DFT results

PBEsol predicts that the (10-11) surface of GeSb2Te4 in R-3m (3.7 Å film) has an avg. NN distance rNN of 2.881 Å, a height difference between the highest and lowest nuclei in the film of 3.930 Å and a minimum interatomic distance of 2.836 Å.

PBE predicts that the (001) surface plane of IrCoSi2 (iridium cobalt silicide) in No. 4 (d_slab = 9.2 Å) has an avg. NN distance rNN of 2.357 Å, a height difference between the highest and lowest nuclei in the film of 7.556 Å and a minimum interatomic distance of 2.300 Å.

PBEsol gives the (001) surface plane of ReSTe in No. 216 (d_slab = 10.0 Å) an avg. NN distance rNN of 2.454 Å, a height difference between the highest and lowest nuclei in the film of 8.113 Å and a minimum interatomic distance of 2.276 Å.

PBEsol predicts that the (100) surface plane of BaAg2As2 (barium silver arsenide) in No. 139 (d_slab = 6.7 Å) has an avg. NN distance rNN of 2.732 Å, a height difference between the highest and lowest nuclei in the film of 4.860 Å and a minimum interatomic distance of 2.485 Å.

PBEsol predicts that the (11-20) surface plane of YAl2Ge2 (yttrium aluminum germanide) in No. 164 (d_slab = 8.5 Å) has an avg. NN distance rNN of 2.610 Å, a height difference between the highest and lowest nuclei in the film of 6.767 Å and a minimum interatomic distance of 2.533 Å.

PBEsol predicts that the (100) surface plane of Mo-Pt-Ni compound MoPtNi in No. 44 (d_slab = 5.4 Å) has an avg. NN distance rNN of 2.494 Å, a height difference between the highest and lowest nuclei in the film of 3.874 Å and a minimum interatomic distance of 2.473 Å.

r2SCAN gives the (11-20) surface plane of ordered Ga0.5Al0.5As in No. 160 (d_slab = 10.0 Å) an avg. NN distance rNN of 2.437 Å, a height difference between the highest and lowest nuclei in the film of 8.479 Å and a minimum interatomic distance of 2.416 Å.

PBEsol gives the (11-20) surface plane of SnGeSeTe in No. 160 (d_slab = 6.3 Å) an avg. NN distance rNN of 2.639 Å, a height difference between the highest and lowest nuclei in the film of 4.205 Å and a minimum interatomic distance of 2.556 Å.

PBE predicts that the (11-20) surface plane of ZrNbN2 (zirconium niobium nitride) in No. 187 (d_slab = 6.1 Å) has an avg. NN distance rNN of 2.100 Å, a height difference between the highest and lowest nuclei in the film of 4.593 Å and a minimum interatomic distance of 2.006 Å.

PBE predicts that the (11-20) surface plane of B4N2PAs in No. 156 (d_slab = 7.4 Å) (remark: doubtful: the cells may differ in a second way, such as a distortion that only some of them made, so their differences needn't come from the stated change) has an avg. NN distance rNN of 1.641 Å, a height difference between the highest and lowest nuclei in the film of 7.006 Å and a minimum interatomic distance of 1.444 Å.

PBE gives a 2D sheet of VReSe2S2 an avg. NN distance rNN of 2.398 Å, a geometric thickness (center to center of the outermost atoms) of 3.375 Å, a lattice parameter a of 3.199 Å, a b-axis lattice constant of 5.550 Å, a mean interatomic distance between sulfur and its 3 nearest neighbouring atoms of 2.364 Å and a mean interatomic distance between selenium and its 3 nearest neighbouring atoms of 2.503 Å.

PBE gives the (11-20) surface of TaNbC2 in P-6m2 (5.6 Å film) an avg. NN distance rNN of 2.086 Å, a height difference between the highest and lowest nuclei in the film of 4.136 Å and a minimum interatomic distance of 2.039 Å.

PBEsol gives the (100) surface plane of CaMnFeP2 (calcium manganese iron phosphide) in No. 119 (d_slab = 7.6 Å) (remark: doubtful) an avg. NN distance rNN of 2.323 Å, a height difference between the highest and lowest nuclei in the film of 6.035 Å and a minimum interatomic distance of 2.135 Å.

PBE gives the (0001) surface plane of ilmenite-type MnNiO3 (d_slab = 18.2 Å) (remark: not the ground state; doubtful) an avg. NN distance rNN of 1.917 Å, a height difference between the highest and lowest nuclei in the film of 16.64 Å and a minimum interatomic distance of 1.842 Å.

PBE gives the (10-10) surface of W2Ta in P-3m1 (7.9 Å film) an avg. NN distance rNN of 2.615 Å, a height difference between the highest and lowest nuclei in the film of 6.187 Å and a minimum interatomic distance of 2.550 Å.

PBEsol predicts that the (100) surface plane of Cu3In2AlO6 (copper indium aluminum oxide) in No. 12 (d_slab = 7.0 Å) has an avg. NN distance rNN of 1.847 Å, a height difference between the highest and lowest nuclei in the film of 6.396 Å and a minimum interatomic distance of 1.786 Å.